{"formula": "OH-covered a-SiO₂ with 4.1 OH nm⁻²", "case": "reaction O-H* + O-Sb(OEt)2* → (O)2Sb(OEt)* + EtOH (later ligand exchange; following O-H* + Sb(OEt)3 → O-Sb(OEt)2* + EtOH; the grafted Sb is bonded to one O of the surface), periodic surface cell, 1.45 nm²", "xc": "transition-state theory on ωB97M-V//r²SCAN+rVV10", "remark": "r2SCAN+rVV10 missed its lab check on barriers; one patch of a glass that a learned potential made", "log k (base 10, s⁻¹), 100 °C": 2.7, "log k (base 10, s⁻¹), 200 °C": 4.8, "log k (base 10, s⁻¹), 300 °C": 6.1, "log k (base 10, s⁻¹), 400 °C": 7.1}